At the PBEsol level, orthorhombic LiAgAuTaTe₄ (P222) (remark: doubtful) shows a directionally averaged hole effective mass (harmonic mean) of 0.526 m0.
According to PBEsol, rhombohedral BeMg₃S₂Se₂ (R3m) has a directionally averaged hole effective mass (harmonic mean) of 0.572 m0.